1. rhombohedral AlLuSc2O6 (R3): PBE electron effective mass 2.03 m_0
2. Bi2S3, two-dimensional (2D) nanosheet, uniaxial Δa/a0 = +6% at fixed transverse dimensions, with a the shortest lattice vector: PET-MAD-S 1.6 (machine-learned potential) E_strained − E_unstrained 19.77 meV atom⁻¹, σ2D (uniaxial, tensile positive) 3.668 N/m